Compound, Case, Functional, Remark, Result
silicon, "substitutional S impurity adjacent to a substitutional B impurity (S_Si–B_Si), charge 0, C3v symmetry, local vibrational mode: the only one, 2-fold degenerate", r2SCAN, -, "share of the mode's kinetic energy (on the defect's B) 0.79; share of the mode's kinetic energy (on a Si 2.01 Å from the defect's B, the higher in share of 2 such) 0.07; share of the mode's kinetic energy (on a Si 2.01 Å from the defect's B, the lower in share of 2 such) 0.07; share of the mode's kinetic energy (on a Si 2.02 Å from the defect's B) 0.07"
gallium nitride, "Si incorporated on the Ga sublattice adjacent to Li incorporated on the Ga sublattice (Si_Ga–Li_Ga), charge -1, Cs symmetry, local vibrational mode: the 4th highest of 5 found about its light atoms, in a phonon gap", r2SCAN, further local modes may be missing, "share of the mode's kinetic energy (on the defect's Si) 0.39; share of the mode's kinetic energy (on an N 1.79 Å from the defect's Si) 0.12; share of the mode's kinetic energy (on a nearby Li) 0.10; share of the mode's kinetic energy (on an N 1.80 Å from the defect's Si, the higher in share of 2 such) 0.06; share of the mode's kinetic energy (on an N 1.80 Å from the defect's Si, the lower in share of 2 such) 0.04; share of the mode's kinetic energy (on an N 1.72 Å from the defect's Si) 0.02"